Calculated properties

DFT (r2SCAN) run on Mg3Pt2Ga3 in No. 63 finished: interband ε2 (0.5 eV) = 131, interband ε2 (0.75 eV) = 80, interband ε2 (1 eV) = 44, interband ε2 (1.25 eV) = 29, interband ε2 (1.5 eV) = 22, interband ε2 (2 eV) = 14
DFT (r2SCAN) run on Sc2Zn5In in No. 63 finished: interband ε2 (3 eV) = 14, interband ε2 (5 eV) = 9.1
DFT (r2SCAN) run on Ba2NiPdZn6 in No. 225 finished: interband ε2 (3 eV) = 10, interband ε2 (5 eV) = 5.9
DFT (r2SCAN) run on Ta6S in P-1 finished: interband ε2 (3 eV) = 18, interband ε2 (5 eV) = 11
DFT (r2SCAN) run on La3Au2Al4 in No. 12 finished: interband ε2 (0.5 eV) = 67, interband ε2 (0.75 eV) = 43, interband ε2 (1 eV) = 33, interband ε2 (1.25 eV) = 26, interband ε2 (1.5 eV) = 23, interband ε2 (2 eV) = 18
DFT (r2SCAN) run on Ru5Ir3 in No. 65 finished: interband ε2 (3 eV) = 23, interband ε2 (5 eV) = 5.1
DFT (r2SCAN) run on SrPt2Sb2 in P4/nmm finished: interband ε2 (0.5 eV) = 64, interband ε2 (0.75 eV) = 36, interband ε2 (1 eV) = 24, interband ε2 (1.25 eV) = 23, interband ε2 (1.5 eV) = 19, interband ε2 (2 eV) = 12
DFT (r2SCAN) run on ScMgNi2 in No. 123 finished: interband ε2 (0.5 eV) = 46, interband ε2 (0.75 eV) = 23, interband ε2 (1 eV) = 22, interband ε2 (1.25 eV) = 16, interband ε2 (1.5 eV) = 13, interband ε2 (2 eV) = 8.9
DFT (r2SCAN) run on PdPtCu2 in No. 225 finished: interband ε2 (3 eV) = 10, interband ε2 (5 eV) = 5.0
DFT (r2SCAN) run on YIrGa4Al in No. 123 finished: interband ε2 (3 eV) = 14, interband ε2 (5 eV) = 12
r²SCAN+rVV10 run on Co3RhTe8 in C2/m finished: interband ε2 (0.5 eV) = 32, interband ε2 (0.75 eV) = 25, interband ε2 (1 eV) = 27, interband ε2 (1.25 eV) = 23, interband ε2 (1.5 eV) = 17, interband ε2 (2 eV) = 21
r²SCAN+rVV10 run on InSnSb2 in R-3m finished: interband ε2 (3 eV) = 8.6, interband ε2 (5 eV) = 4.2
DFT (r2SCAN) run on Hf4AgN2 in No. 63 finished: interband ε2 (0.5 eV) = 28, interband ε2 (0.75 eV) = 35, interband ε2 (1 eV) = 32, interband ε2 (1.25 eV) = 27, interband ε2 (1.5 eV) = 20, interband ε2 (2 eV) = 16
DFT (r2SCAN) run on Ti2PtGa2 in P4/mbm finished: interband ε2 (0.5 eV) = 29, interband ε2 (0.75 eV) = 32, interband ε2 (1 eV) = 29, interband ε2 (1.25 eV) = 28, interband ε2 (1.5 eV) = 27, interband ε2 (2 eV) = 24
DFT (r2SCAN) run on LaCoAl2 in No. 63 finished: interband ε2 (3 eV) = 15, interband ε2 (5 eV) = 7.6
DFT (r2SCAN) run on CaPdZnGa2 in No. 119 finished: interband ε2 (0.5 eV) = 67, interband ε2 (0.75 eV) = 31, interband ε2 (1 eV) = 25, interband ε2 (1.25 eV) = 15, interband ε2 (1.5 eV) = 13, interband ε2 (2 eV) = 10
DFT (r2SCAN) run on Sr2In7Ga in No. 115 finished: interband ε2 (0.5 eV) = 64, interband ε2 (0.75 eV) = 27, interband ε2 (1 eV) = 20, interband ε2 (1.25 eV) = 26, interband ε2 (1.5 eV) = 29, interband ε2 (2 eV) = 26
r²SCAN+rVV10 run on BaCu2InSe4 in No. 121 finished: interband ε2 (3 eV) = 6.8, interband ε2 (5 eV) = 7.6
DFT (r2SCAN) run on YScAl2 in No. 123 finished: interband ε2 (3 eV) = 16, interband ε2 (5 eV) = 5.0
DFT (r2SCAN) run on TaFeNiIr in No. 47 finished: interband ε2 (3 eV) = 26, interband ε2 (5 eV) = 10
DFT (r2SCAN) run on Ag9GaAl2 in No. 123 finished: interband ε2 (0.5 eV) = 33, interband ε2 (0.75 eV) = 33, interband ε2 (1 eV) = 14, interband ε2 (1.25 eV) = 12, interband ε2 (1.5 eV) = 13, interband ε2 (2 eV) = 7.6
DFT (r2SCAN) run on Ti4GaSnN2 in P-6m2 finished: interband ε2 (3 eV) = 13, interband ε2 (5 eV) = 12
DFT (r2SCAN) run on RbNi4As3 in No. 123 finished: interband ε2 (0.5 eV) = 17, interband ε2 (0.75 eV) = 11, interband ε2 (1 eV) = 14, interband ε2 (1.25 eV) = 22, interband ε2 (1.5 eV) = 23, interband ε2 (2 eV) = 14
DFT (r2SCAN) run on Hf2VFe3 in R-3m finished: interband ε2 (3 eV) = 17, interband ε2 (5 eV) = 8.5